Simulation summary

Calculations on a surface Hf atom (bonded to 6 O, and to Cl of the adsorbate; 1.6 Å below the adsorbate-free surface's top heavy atom) beside intact adsorbed MoO2Cl2 on hydroxylated monoclinic HfO2(-111) surface (2.3 terminal OH/nm², 2.3 bridging OH/nm²) (coverage = 0.76/nm2) with PBEsol ΔSCF on r²SCAN+rVV10 geometries (remark: its lab check passed, but had no case like this; less sure for a transition metal in a compound) yield a Hf 4f7/2 binding energy shift relative to the substrate peak of 0.16 eV.